Computed values

At the HSE level, Sc on Ga's site next to a vacancy of Ga in wurtzite GaN in P63mc (charge -1, spin 1, about Cs symmetry, nucleus: Ga with 4 N at 1.85 to 1.98 Å, 3.31 Å from the atom with the most spin, mean of 2 alike) (remark: the isotropic part lacks core polarization) shows an isotropic hf interaction constant a of ⁶⁹Ga of -5.65 MHz and a b(⁶⁹Ga) (axial hf term, A∥ = a + 2b) of -0.22 MHz.
According to HSE, Re on Ga's site in β-Ga2O3 in C2/m (charge +3, spin 1/2, on the Ga site with 6 O at a mean 2.00 Å, about Cs symmetry, nucleus: Ga with 4 O at 1.81 to 1.94 Å, 3.53 Å from the atom with the most spin, mean of 2 alike) (remark: the isotropic part lacks core polarization) has an isotropic hf interaction constant a of ⁶⁹Ga of 9.34 MHz and a b(⁶⁹Ga) (axial hf term, A∥ = a + 2b) of 0.98 MHz.
At the DD-PBE0 on HSE06 geometries level, the (Te_P–V_Ga) defect complex in zinc blende gallium monophosphide in F-43m, #216 (charge -1, spin 1/2, about Cs symmetry, nucleus: Ga with 4 P at 2.35 to 2.38 Å, 2.35 Å from the atom with the most spin, mean of 2 alike) (remark: the isotropic part lacks core polarization) shows an isotropic hf interaction constant a of ⁶⁹Ga of -42.2 MHz and a b(⁶⁹Ga) (axial hf term, A∥ = a + 2b) of 2.77 MHz.